First-principles data

With HSE06, we obtain for Na2CoSnO4 (sodium cobalt tin oxide) (P2/m) a lattice constant a of 5.441 Å, a lattice constant b of 3.123 Å, a lattice constant c of 5.686 Å, a density of 5.223 g/cm³, a mean distance to the nearest neighbour of 2.151 Å and a β of the conventional cell of 108.8 °.

Calculations on Li2TlAsO4 (I-42m) with PBEsol yield a formation energy of -1.6 eV/atom.

Calculations on intermetallic YAg2Al3 (P6/mmm) with HSE06 yield a volume of 19 Å³/atom.

Calculations on PdPt2Bi2 (R-3m) with PBEsol yield a density of states within about 0.2 eV of the Fermi level of 0.424 states/eV per atom, a shear modulus (Hill average) of 29.42 GPa, a Young's modulus (Hill average) of 81.97 GPa, an elastic constant C11 of 159.8 GPa, an elastic constant C12 of 122.1 GPa and an elastic constant C13 of 103.3 GPa.

With PBEsol, we obtain for intermetallic AuSnBi (F-43m) a mean Fermi velocity of 7.586 10⁵ m/s.

With rVV10, we obtain for TaVMoS6 (tantalum vanadium molybdenum sulfide) (P3m1) a density of states within about 0.2 eV of the Fermi level of 0.442 states/eV per atom, a spin polarisation near the Fermi level of -28.30 %, a shear modulus (Hill average) of 31.10 GPa, a Young's modulus (Hill average) of 78.31 GPa, an elastic constant C11 of 186.4 GPa and an elastic constant C12 of 58.85 GPa.

With PBEsol, we obtain for NaPCO (R-3) a static dielectric constant of 6.

With B3PW91, we obtain for Sr2PtH4 (strontium platinum hydride) (I4/mmm) a calculated smallest direct gap of 2.332 eV.

With HLE17, we obtain for Pb2SnSSe2 (Fmm2) a calculated band gap of 0.7 eV.

Calculations on intermetallic TaMoRu3Ir3 (P-6m2) with rev-vdW-DF2 yield a density of states within about 0.2 eV of the Fermi level of 0.793 states/eV per atom.

Calculations on NaLi2LaP2 (sodium lithium lanthanum phosphide) (P-3m1) with PET-OMat-S+D3(BJ) (machine-learned potential) yield a lowest optical phonon at the zone centre (negative if imaginary) of 120.3 cm⁻¹.

Calculations on intermetallic NbCoCu4 (F-43m) with LDA yield a density of states within about 0.2 eV of the Fermi level of 0.404 states/eV per atom.

With HSE06+D3, we obtain for YHTeSe (Pm) a density of 4.455 g/cm³, a mean distance to the nearest neighbour of 2.246 Å, a lattice constant a of 5.875 Å, a lattice constant b of 4.257 Å, a lattice constant c of 8.838 Å and a β of the conventional cell of 91.29 °.

Calculations on Ca2Os2Ge2C (C2/m) (on the lattice of Ca2Fe2Ge2C) with HSE12s yield a density of states within about 0.2 eV of the Fermi level of 0.266 states/eV per atom.

Calculations on InGaAl2N4 (indium gallium aluminum nitride) (R3m) (-1.2% biaxial strain in the (0001) plane) with PBEsol yield a volume of 12 Å³/atom.

Calculations on intermetallic NbRu2Pt (P4/mmm) with HSE06 yield a bulk modulus of 306 GPa.

With HSE06, we obtain for Cs2NaAuO (cesium sodium gold oxide) (P4/mmm) a calculated smallest direct gap of 1.706 eV.

With MN15-L, we obtain for BaIrRhO6 (P312) (+0.5% uniaxial strain along [0001]) a density of states within about 0.2 eV of the Fermi level of 0.338 states/eV per atom.

Calculations on Cd6SSe2Te3 (P3m1) with r2SCAN (remark: without LO-TO splitting) yield a highest zone-center phonon frequency of 273 cm-1.

Calculations on MgBi4O8 (magnesium bismuth oxide) (P-1) with MACE-MPA-0 (machine-learned potential) yield a bulk modulus of 77 GPa.

Calculations on intermetallic TiNbMoAl (P4mm) (+1.8% shear strain between [001] and [110]) with HSE06 yield a lowest optical phonon at the zone centre (negative if imaginary) of 152.1 cm⁻¹.

Calculations on intermetallic NiAuBi2 (P-3m1) with PBEsol yield a density of states within about 0.2 eV of the Fermi level of 0.498 states/eV per atom, a Poisson's ratio (Hill average) of 0.371, a longitudinal speed of sound in a polycrystal of 3.210 km/s, a transverse speed of sound in a polycrystal of 1.455 km/s and an elastic Debye temperature of 174.5 K.

Calculations on lithium aluminum telluride (P-3m1) with r2SCAN yield a hole mass (harmonic mean over directions) of 0.356 m_e.

With PET-MAD-S 1.6 (machine-learned potential), we obtain for CsAuC2 (cesium gold carbide) (P4_2/mmc) a formation energy of 0.1 eV/atom.